Formula  Symmetry  Case  Functional  Remark  Density of states within about 0.2 eV of the Fermi level [states/eV per atom]
NbRu2Al  P4/mmm  (110)-oriented surface, 4.4 Å thick film  PW91  doubtful  0.971
PtNiSi2  Pmn21  (100)-oriented surface, 5.2 Å thick film  LDA  -  0.428
3R-niobium(IV) sulfide  -  sheet, 3L  LDA  -  0.845
MoVS4  Pmma  sheet, 2L  r²SCAN  -  0.495